[HSE06] Na4Ti5O12 in P-3: calculated E_gap = 4.21 eV
[AFQMC on the volume (with the RPA's size correction and r²SCAN's curve)] cubic AsNSr₃ in Pm3̄m: B0 (AFQMC) = 51.9 GPa, AFQMC equilibrium volume = 26.19 A^3/atom
[HSE06] trigonal Ge₃Se₂Te in P3m1: calculated lowest direct bandgap = 0.82 eV
[r²SCAN+rVV10] wurtzite BP: relative energy of the rock-salt structure = 1172 meV per atom
[r2SCAN] LaRhPdGe2 in P4/nmm, (112) surface: work function φ = 3.85 eV
[r2SCAN] tetragonal ordered Mg₃.₇₅Hg₀.₂₅In in P4/mmm, (112) surface: surface energy σ = 0.68 J/m²
[HSE06] monoclinic Mn₂MoP₁₂ in C2/c: total magnetic moment per atom = 0.00 Bohr magnetons per atom
[r2SCAN] tetragonal Hf₂N in P4₂/mnm, (111) surface: work function φ = 4.06 eV